At the r²SCAN+D3(BJ) level, Nb₂GeSe₂ in #166 (uniaxial [11̄00] strain of -1.2%) shows a mean transverse normal strain of 0.403 %.